Computed values

Task: estimate the DFT (LDA) result for Hf2Co12P7 (P-6) (ferromagnetic (0001) sheets with alternating magnetization).
Answer: magnetic moment 0.16 Bohr magnetons per atom

Task: estimate the DFT-PBEsol result for Mn3Rh3Sn2 (P4mm).
Answer: magnetic moment 1.10 Bohr magnetons per atom

Q: What does DFT-r2SCAN give for CrN (I4/mmm) (+1.2% biaxial strain in the (001) plane)?
A: The magnetic moment is 0.00 Bohr magnetons per atom.

Q: What does MS2 give for cubic perovskite lanthanum chromite (lattice parameters set to LaVO3 values)?
A: The magnetic moment is 0.60 Bohr magnetons per atom.

Task: estimate the optB86b-vdW result for VNbS4 (P-6m2) (remark: doubtful).
Answer: magnetic moment 0.16 Bohr magnetons per atom

Q: What does PBE+U give for Cs2V2Sb2O7 (P-3m1)?
A: The magnetic moment is 0.00 Bohr magnetons per atom.

Task: estimate the DFT-PBEsol result for Co2Ag (I4/mmm) (-3.6% biaxial strain in the (001) plane, other dimensions held).
Answer: magnetic moment 1.01 Bohr magnetons per atom

Q: What does DFT-PBE give for manganese mononitride (I-4m2) (+1.5% (001) biaxial strain, out-of-plane dimension fixed)?
A: The magnetic moment is 0.00 Bohr magnetons per atom.